Computed values

| formula | symmetry | functional | remark | mixing energy relative to CdGeAs2 and SnGeAs2 in the I-42d structure [meV per atom] |
|---|---|---|---|---|
| CdSnGe2As4 | I-4, no. 82 | LDA | doubtful: the cell and its end members may not have kept one structure | 34.60 |